First-principles data

- Ge3Ga3Sb3SeS2 (P31m), -2% uniaxial strain along [11-20]: r2SCAN+D3(BJ) computed band gap 0.46 eV
- Mg4TaVAs6 (Cm): DFT-LDA (remark: doubtful: the gap is so narrow that the bands may be inverted) hole mass (harmonic mean over directions) 0.510 m_e
- cubic InHgCl (F-43m, cubic): DFT-LDA mean electron mass 0.53 electron masses
- WHfNbO6 (P1), on the lattice of WHfTiO6: DFT-LDA density of states within about 0.2 eV of the Fermi level 0.540 states/eV per atom
- tetragonal CuHfSc2 (P4/mmm, tetragonal): BEEF-vdW elastic Debye temperature 295.9 K
- TiPdNiGa (F-43m): r2SCAN meta-GGA energy of formation -0.58 eV per atom
- trigonal Ga2AgAu2Sc (P-3m1, trigonal): r2SCAN meta-GGA volume 17.7 Å³ per atom
- YCuSn (P63mc): r2SCAN meta-GGA volume 21.5 Å³ per atom